Simulation summary

According to r2SCAN, NpCuCeS4 (space group P21/m) has a sizes of spin moments (with spin-orbit coupling, Ce) of 0.96 μB and a sizes of spin moments (with spin-orbit coupling, Np) of 3.41 μB.

At the r2SCAN+rVV10 level, AgNaPo (space group P4/nmm) shows a mean Bader charge (Na) of 0.83 e, a mean Bader charge (Ag) of 0.00 e and a mean Bader charge (Po) of -0.83 e.

At the r2SCAN level, AlHgTeBr (space group P3m1) shows a r2SCAN gap without the coupling of 2.53 eV.

According to r2SCAN, In4ZnMg4 (space group I4/mmm) has a shear modulus of 7.9 GPa, a Young's modulus of 22.4 GPa, a Poisson ratio of 0.42, a density of 5.19 g/cm³, a hydrostatic bulk modulus of 47.6 GPa and a universal anisotropy index of 3.6.